Simulation summary

Bi2SbAsS6Se2 [P1], in the In2SbAsS6Se2 lattice by PBEsol → hole mass (harmonic mean over directions) 0.522 m_e
CeNi2P2 [I4/mmm], -1.6% biaxial strain parallel to (100) by r²SCAN → energy relative to the unstrained cell 7.164 meV/atom, mean in-plane stress, positive in tension -5.030 GPa
Cs2InBr5 [P4/mmm] by r²SCAN+SOC → formation energy -1.7 eV/atom
B19 MoRh [Pmma], uniaxially strained by +1.2% along [100] by PBEsol → calculated band gap 0.0 eV [measured: unstrained MoRh (phase not stated): band gap 0 eV (a metal, no gap)]